r2SCAN + SOC run on CuNiSeS (R3m, rhombohedral) finished: orbital moments (spins along [1 0.50 −0.04], Ni) = 0.080 μB, orbital moments (spins along [1 0.50 −0.04], S) = -0.003 μB
r²SCAN run on TaNb4Au (P2/m) finished: quadrupole coupling size (Au) = 41.1 MHz, highest NQR line (Au) = 21.7 MHz